Simulation summary

When Ba vacancy in Ba3Y2O6 in I4/mmm (site 4e at 0 0 0.18, in the growth that favours it most) is calculated with r2SCAN with HSE06 band edges (remark: further charges may be stable), the formation energy in the +2 charge state with the Fermi level at the valence band maximum is 3.61 eV.